{"compound": "PdInGe", "space_group": "F-43m", "method": "r²SCAN", "interband ε2 (3 eV)": 10, "interband ε2 (5 eV)": 5.4}